Compound  Space group  System  Theory  Remark  Result  lab value
DyAgTe$_2$  P$\bar{4}$2$_1$m  -  GGA-PBEsol  -  lattice constant a 6.950 Å; density 7.682 g/cm³; mean distance to the nearest neighbour 2.883 Å; shortest distance between two atoms 2.854 Å  density = 7.5 g/cm³ (tetragonal, AgGdTe2 type, X-ray)
La$_5$Ag$_4$Al  P4/mmm  (101) slab, film thickness 11.0 Å  GGA-PBEsol  -  work function 3.16 eV  -
CsCuBr$_3$  C222$_1$  Ag-on-Cu substitution (Ag$_{\mathrm{Cu}}$), 1/8 substitution  HSE  -  lattice constant a 7.866 Å; lattice constant b 13.03 Å; lattice constant c 13.14 Å; mean distance from the doped site to its 4 nearest neighbours 2.637 Å; change in volume per atom 0.896 %  -
In$_2$Sb$_2$Ga$_2$Te$_9$  C2/m  -  rev-vdW-DF2  -  formation energy -0.19 eV per atom  -
CdSn$_4$Te$_5$  I4  (110) slab, film thickness 13.9 Å  r²SCAN  -  electron affinity 4.25 eV  -
CdZn3O4  R-3m  neutral Zn vacancy (site 1 of 2), 32-atom cell  GGA-PBEsol  -  net spin moment of the cell 1.973 μB; largest spin moment on one atom 0.151 μB  -
cubic ReO$_3$  -  -  AM05  -  density of states within about 0.4 eV of the Fermi level 0.234 states/eV per atom  -
InS  Pnnm  Rh-on-In substitution (Rh$_{\mathrm{In}}$), 1/16 substitution  HSE  -  substitution energy 1.15 eV  -
KTlCl2  R-3m  -  mBEEF  -  theoretical widest gap near the Fermi level 4.425 eV; theoretical gap between filled and empty levels 4.425 eV  -
BaLaAl$_2$O$_6$  Fm$\bar{3}$m  neutral O vacancy defect (Vac$_{\mathrm{O}}$), 40-site supercell, all Δμ = 0 relative to the elemental phases  MACE-MPA-0 (machine-learned potential)  -  formation energy 0.19 eV  -
1T-TiS2  P-3m1  Ba substituting for Ti, 11.1% Ba  r2SCAN+D3(BJ)  doubtful: a label or description may not fit the structure that was computed  mean distance from the doped site to its 6 nearest neighbours 3.078 Å  -
Mg$_2$Rh$_3$In  P4/mmm  (110) slab, film thickness 6.6 Å  GGA-PBEsol  -  surface energy 1.73 J/m²  -